Computed values

Calculations on CdO₃Zn₂ (Cmc2₁, No. 36) with HSE06+D3 yield an energy of formation of -1.4 eV/atom.